DFT results

Compound, Space group, Case, Method, Remark, Result
Ta5N6, P63/mcm, "C bound to the Ta vacancy, the lowest of the inequivalent Ta sites, C next to 1 N, host N/Ta displaced off the lattice sites", r²SCAN+rVV10 on rescaled r²SCAN geometries, "not checked against measurements; the real crystal is probably full of vacancies, unlike this ideal one; a site further from the vacancy may bind it more", "binding energy Eb between the vacancy and the C interstitial (zero-point vibrations omitted, positive if binding is favourable) -0.24 eV; vacancy trap binding energy for the carbon interstitial (attraction positive, r2SCAN ZPVE included) -0.24 eV"
platinum dialuminide, Fm-3m, "C bound to the Pt vacancy, nearest neighbors of C: 8 Al", r2SCAN meta-GGA, "not checked against measurements; the lowest interstitial has a host atom off its site, which may take a high barrier to reach; in the undisturbed crystal it would dissolve less, bind to vacancies more strongly and perhaps move faster", "binding energy Eb between the vacancy and the C interstitial (zero-point vibrations omitted, positive if binding is favourable) 2.25 eV; interstitial C–vacancy binding energy including zero-point energy (positive = attractive) 2.30 eV"